{"compound": "InS", "space_group": "Pnnm", "system": "substitutional cobalt on the indium site", "method": "r²SCAN, against HSE06's band edges", "donor ionization energy ΔED from the conduction band edge [eV]": 1.78, "energy of the defect's acceptor level (E_VBM = 0) [eV]": 0.76, "trap depth of the deepest defect level, relative to the nearest band edge [eV]": 0.76, "peak emission energy Eem of the defect [eV]": 1.12, "classical capture barrier height in the configuration coordinate diagram [eV]": 0.99}